{"compound": "H3O⁺-mediated In–O bond hydrolysis in InCl2(H2O)–OIn(OH)2(H2O) (In2O3 cluster model) in aqueous solution", "system": "3 more waters included explicitly, 1 mol dm⁻³ etchant, proceeds by hydrolysis", "method": "ωB97M-V/SMD//B3LYP-D4", "remark": "this method missed its lab check; includes the metal's uptake of water; the metal may hold too few waters; forms with a further bridge, which can be much lower, were left out", "Gibbs energy of the reactant complex relative to the separated reactants (25 °C) [kJ/mol]": -82.3, "Gibbs energy of the transition state relative to the separated reactants (In-O breaks, 25 °C) [kJ/mol]": -40.0, "Gibbs energy of the product complex relative to the separated reactants (25 °C) [kJ/mol]": -45.1}